First-principles data

- TaWMo4 (space group P-3m1): GAM calculated band gap Eg 0.00 eV
- Fe4Al3Si (space group P4/mmm): HSE06 (remark: doubtful: it relaxed to a cell whose proportions differ from the given one's by over 8%) magnetic moment 0.64 μB per atom
- In3GaO6 (space group R3): HSE06 calculated minimum vertical band gap 3.124 eV
- K2NaLiSe2 (space group P-4m2): r2SCAN V/N 26.8 A^3/atom
- Cs3RbLi2P2 (space group Pm), +1.5% uniaxial strain along [100]: r2SCAN+D3(BJ)-ATM average electronic part of the relative permittivity 5.451, long-wavelength index of refraction (isotropic average) 2.335
- AuIn (space group Pnma): rMS-RPBEl DOS near EF (about ±0.2 eV) 0.290 states/eV per atom
- PoTe3Cl4 (space group Cm): PET-MAD-S 1.6+D3(BJ) (machine-learned potential) V/N 29.5 A^3/atom
- YInH6 (space group R-3m): PET-MAD-S 1.6 (machine-learned potential) (remark: without LO-TO splitting) highest Γ-point phonon frequency 1477 cm-1